Computed values

Calculations on the C interstitial (Cᵢ) in ordered Mg₀.₅Hg₀.₅SiP₂ (space group I-4, #82) with the study of a defect (r2SCAN, against HSE06's band edges) yield a defect's formation energy in mid-gap, under the growth that favours it of 3.99 eV and an interstitial's formation energy in mid-gap, from its element of 3.71 eV.
Calculations on the H interstitial (Hᵢ) in ordered HgGeAs₀.₅P₁.₅ (space group C2, #5) with the study of a defect (r2SCAN, against HSE06's band edges) yield a defect's formation energy in mid-gap, under the growth that favours it of 0.96 eV.
With the study of a defect (r2SCAN, against HSE06's band edges), we obtain for interstitial Ag in Mg2SnGeN4 (space group Pmn21) a defect's formation energy in mid-gap, under the growth that favours it of 4.02 eV and an interstitial's formation energy in mid-gap, from its element of 4.02 eV.
Calculations on the Fe interstitial (Feᵢ) in MgIn₂N₂ (space group R-3m, #166) with the study of a defect (r2SCAN, against HSE06's band edges) yield a defect's formation energy in mid-gap, under the growth that favours it of 2.14 eV and an interstitial's formation energy in mid-gap, from its element of 1.95 eV.